Simulation summary

H/Si(001)-(2×1), reaction Ge2H6(g) + H* → GeH3* + GeH4(g) (exchange with a surface group; the molecule's Ge atom gives one of its own H atoms to the leaving group, and takes the surface's) at a surface Ge atom next to Si, 2.36 nm² simulation cell by transition-state theory on ωB97M-V//r²SCAN+rVV10 (remark: not checked against measurements) => base-10 logarithm of the rate constant (s⁻¹) at 800 °C, with the adsorbed state as the initial state 5.5, base-10 logarithm of the rate constant (s⁻¹) at 1000 °C, with the adsorbed state as the initial state 6.9
slab of Si(110) whose top-layer atoms are each capped with one H, etch step (*Si)(*SiH)SiF2 → the surface without it + SiF2(g) (SiF2 leaving; once the site has reacted with 1 HF), lateral cell size: 1.25 nm² by transition-state theory on HSE06-D3(BJ)//r²SCAN+rVV10 (remark: r2SCAN+rVV10 missed its lab check on barriers) => log10 rate constant for passage through the transition state (s⁻¹, T = 25 °C) -23.1, log10 rate constant for passage through the transition state (s⁻¹, T = 250 °C) -7.2, log10 rate constant for passage through the transition state (s⁻¹, T = 600 °C) 1.2
hydroxylated α-cristobalite SiO<sub>2</sub>(101) with 4.9 single silanols per nm², reaction O-SiH3* + H2O2 → O-SiH2(OOH)* + H2 (co-reactant's ligand exchange; following O-H* + SiH3(NiPr2) → O-SiH3* + HNiPr2; the grafted Si is bonded to one O of the surface), 1.63 nm² simulation cell by transition-state theory on ωB97M-V//r²SCAN+rVV10 with a CCSD(T) cluster correction (remark: r2SCAN+rVV10 missed its lab check on barriers; a lower path may exist) => base-10 logarithm of the rate constant (s⁻¹) at 300 °C, with the adsorbed state as the initial state -1.4, base-10 logarithm of the rate constant (s⁻¹) at 400 °C, with the adsorbed state as the initial state 0.4
(0001) surface of β-Si<sub>3</sub>N<sub>4</sub> terminated by NH<sub>2</sub> (6.0 nm⁻²) and NH (6.0 nm⁻²), etch step (*N)2(*NH)Si(SH) + HF(g) + H2O(g) → (*N)2(*NH)SiF + H2O(g) + H2S(g) (HF replacing SH, with H2O as the proton's relay), lateral cell size: 1.50 nm² by transition-state theory on HSE06-D3(BJ)//r²SCAN+rVV10 (remark: r2SCAN+rVV10 missed its lab check on barriers; a barrierless path may exist; a higher saddle may lie on the way; a lower adsorbed state, with the proton already passed, may exist) => log10 of the forward rate constant (s⁻¹) at 25 °C, starting from the adsorbed reactant -18.2, log10 of the forward rate constant (s⁻¹) at 250 °C, starting from the adsorbed reactant -5.0, log10 of the forward rate constant (s⁻¹) at 600 °C, starting from the adsorbed reactant 2.0